We ran r2SCAN on Pr24Mg7Ti in P4/mmm and found that its formation energy is 0.0 eV per atom.